Crystal & Symmetry & Functional & V/N [A^3/atom] \\
\hline
monoclinic Zn₂Pd₈Mg & C2/m, No. 12 & DFT (r2SCAN) & 14.7 \\